Computed values

formula	symmetry	system	functional	remark	result
MgAs<sub>2</sub>P<sub>2</sub>	No. 14	-	r2SCAN	-	hole mass (harmonic mean over directions) 0.301 m_e; median energy of the optical transitions 4.348 eV; energy of mixing from MgP4 and MgAs4 in the P21/c structure 36.20 meV/atom
TiMoC	No. 109	-	BEEF-vdW	-	theoretical band gap 0.0 eV
Rb<sub>2</sub>Pt<sub>3</sub>S<sub>4</sub>	No. 69	(110) facet, 5.5 Å film	HISS+SOC	doubtful: it includes the strain energy of another functional's geometry	surface energy 0.8 J/m²
Pd<sub>3</sub>Se	No. 63	(100) facet, 7.7 Å film	TM	-	theoretical band gap 0.0 eV
Hf<sub>2</sub>As	No. 189	-	PET-OMAD-S (machine-learned potential)	-	formation energy -0.8 eV per atom
MnFe<sub>3</sub>Ni<sub>4</sub>	No. 10	V<sub>Ni</sub><sup>0</sup> (next to 4 Fe, 4 Mn and 4 Ni), 32-atom cell	r2SCAN	-	density of states within about 0.4 eV of the Fermi level 0.601 states/eV per atom; spin polarisation near the Fermi level -51.76 %; net spin moment of the cell 60.46 μB; largest spin moment on one atom 3.700 μB
NaAuCo<sub>2</sub>O<sub>4</sub>	No. 12	-	r2SCAN+rVV10	doubtful: it includes the strain energy of another functional's geometry	formation energy -1.2 eV per atom
Mg<sub>3</sub>IrAu<sub>2</sub>	No. 123	-	PBEsol	-	bulk modulus 108 GPa
lonsdaleite germanium	-	Co<sub>Ge</sub>, 1 in 48	HSE06	-	theoretical gap between filled and empty levels 0.000 eV
VPt<sub>4</sub>SSe<sub>9</sub>	No. 156	Vac<sub>Pt</sub><sup>0</sup> (site 2 of 4), 45-atom cell	PBEsol+DMFT	-	largest lasting moment of a d shell in the paramagnet 1.952 μB; largest instantaneous moment of a d shell 2.438 μB
YScPt	No. 157	Zr<sub>Y</sub>, 1 in 9	HSE06	-	density of states within about 0.4 eV of the Fermi level 0.692 states/eV per atom
Ir2ZnGa	P4/mmm	-	PBEsol	-	elastic constant C13 183.6 GPa; elastic constant C33 357.2 GPa; elastic constant C44 119.5 GPa; Poisson's ratio (Hill average) 0.309; longitudinal speed of sound in a polycrystal 4.922 km/s; transverse speed of sound in a polycrystal 2.588 km/s
Rb<sub>2</sub>PbTe<sub>2</sub>	No. 72	In<sub>Pb</sub>, 1 in 6	HSE06	-	lattice constant a 8.378 Å; lattice constant b 14.75 Å; lattice constant c 7.663 Å; mean distance from the doped site to its 4 nearest neighbours 3.036 Å; change in volume per atom -0.867 %
ScS	P63/mmc	(11-20) surface, 7.2 Å film	r2SCAN	-	density of states within about 0.4 eV of the Fermi level 0.662 states/eV per atom
rock-salt lead polonide	-	(110) facet, 11.6 Å film	r2SCAN	-	theoretical band gap 0.3 eV
RhCo2Ni3Al6	P4mm	-	BEEF-vdW	-	density of states within about 0.4 eV of the Fermi level 0.446 states/eV per atom; spin polarisation near the Fermi level 6.14 %; largest spin moment on one atom 0.262 μB